Calculated properties

| Formula | Symmetry | Case | Method | Remark | Result |
|---|---|---|---|---|---|
| Ti$_3$VSiC$_2$ | Cmcm | - | PET-MAD-S 1.6 (machine-learned potential) | without LO-TO splitting | highest Γ-point phonon frequency 642 1/cm |
| RhCo$_2$Cu$_2$Al | Imm2 | - | DFT (r2SCAN) | - | atomic volume 12.3 Å^3/atom |
| Kr (krypton) | Im$\bar{3}$m | - | SCAN+rVV10 | - | atomic volume 43.0 Å^3/atom |
| Mg$_2$Cd$_3$AuCu$_2$ | C222 | - | DFT (PBEsol) | - | formation energy per atom -0.11 eV/atom |
| La2AsN | R-3m | - | DFT (r2SCAN) | - | total-energy difference E − E(ordered P4/mmm) -230.3 meV per atom |
| Mg$_2$CrTaN$_4$ | P2/m | +1.5% uniaxial deformation along [100] | revM11 | - | theoretical band-gap energy 6.45 eV |
| Ge$_5$Si$_8$C | R3m | ε$_{biax}$ = -1% in the (0001) plane | vdW-DF | - | theoretical band-gap energy 0.00 eV |
| SnGe3 | R3m | - | GFN1-xTB (tight binding) | - | atomic volume 26.3 Å^3/atom |